DFT results

| Formula | Symmetry | Functional | Volume [Å³ per atom] |
|---|---|---|---|
| HfNbCSn | P-6m2 | PBEsol | 16.1 |
| HfMoGe | Pnma | r2SCAN+SOC | 17.1 |